- InGaZnO₄ (amorphous, low density, 5.53 g/cm³), O atom (bonded to 2 Ga and 1 Zn; 1.85 Å from the defect) at interstitial H (charge +1; as a hydroxyl; nearest metals In at 2.5 Å, Zn at 2.6 Å, In at 2.6 Å, Zn at 2.7 Å and Ga at 2.9 Å): LAK on r2SCAN geometries (remark: such values missed their lab check; a learned potential made the glass; includes a lasting rearrangement of the glass) ¹⁷O C_Q 4.52 MHz